crystal; space group; case; observed; theory; remark; result
Li2CaGe2Te4; R-3m; -; -; r2SCAN+rVV10; -; bulk modulus K 42 GPa
FeF5; I4/m; -; -; r2SCAN+U; the magnetic order is undecided; "maximum on-site magnetic moment 2.75 μB; magnetization 0.55 T; magnitude of the spin polarisation of the Fermi-level density of states 90 %; energy gain of the FM state over the most stable alternative spin configuration 4 meV per magnetic atom"
Cs2TeSe2; Cmc21; -; -; DD-r2SCANH with spin-orbit coupling; -; energy by which the lowest direct gap exceeds the band gap with the DD-r2SCANH functional 0.04 eV
WMoO4; P-421m; -; -; r2SCAN+U; -; average volume per atom 12 Å3/atom
Zn2Sb3As; P21/c; -; -; DFT-r2SCAN; -; calculated electronic band gap 0.5 eV
Pb2CdS3(01-11); P-3m1; -; -; DFT-r2SCAN; -; surface energy per unit area 0.3 J m-2
AlAsO4; Cmmm; temperature: 300, grain: 20; -; DFT-r2SCAN; -; phonon thermal conductivity along the c axis at 300 K from r2SCAN Boltzmann transport calculations 68.40 W/mK
FeTi2NbO8; Amm2; -; -; r2SCAN+U; without LO-TO splitting; highest Γ-point phonon frequency 827 cm⁻¹
Sc4Zr2SiS5(1 3 1); C2/m; -; -; DFT-r2SCAN; -; surface energy per unit area 0.7 J m-2
hexagonal WSi2(10-12); -; -; WSi2 (I4/mmm): work function 4.7 eV (300 K); DFT-r2SCAN; -; WF 4.8 eV
TbNi4P2; P42/mnm; -; -; DFT-r2SCAN; -; average volume per atom 13 Å3/atom
Li2Pb2Te3; R-3m; -; -; QSGW with the vertex; -; "quasiparticle band gap from QSGW including vertex corrections 1.89 eV; minimum vertical gap E_g,dir at the vertex-corrected QSGW level 1.89 eV"